Computed values

Calculations on Mg3Y3Au2Cu (P-62m) with DFT (PBEsol) yield a bulk modulus B0 of 74 GPa. Calculations on B substituting for C (next to 6 Ta) in Zr2Ta2MoC5 (Cm) (1 in 15) with vdW-DF yield a N(E) within ~0.4 eV of EF of 0.315 states/eV per atom.